formula	symmetry	system	functional	remark	E_surf [J m⁻²]
Tl2HgSiTe4	I-42m, #121	(0 0 1) face, slab thickness = 10.5 Å	DFT-r2SCAN	doubtful: it includes the strain energy of another functional's geometry	0.54
AuAg3	Cmcm, #63	(0 0 1) face, slab thickness = 9.4 Å	DFT-PBEsol	-	0.98
Zr4AgZn	P4/mmm, #123	(1 1 0) face, slab thickness = 6.9 Å	DFT-HSE06	doubtful: it includes the strain energy of another functional's geometry	1.83
Au4Cu4In	I4/m, #87	(1 0 0) face, slab thickness = 4.0 Å	DFT-r2SCAN	-	1.24
Zr3GaN	Cmcm, #63	(1 1 0) face, slab thickness = 9.7 Å	DFT (LDA)	doubtful: it includes the strain energy of another functional's geometry	2.36
Sr3Pt4Ge2	C2/m, #12	(1 1 0) face, slab thickness = 7.9 Å	HSEsol	doubtful: it includes the strain energy of another functional's geometry	1.02
Sn5S6	C2/m, #12	(0 1 0) face, slab thickness = 11.2 Å	r2SCAN+D3(BJ)	-	0.52
MgYPt2	P4/mmm, #123	(1 1 0) face, slab thickness = 7.3 Å	DFT-HSE06	doubtful: it includes the strain energy of another functional's geometry	1.09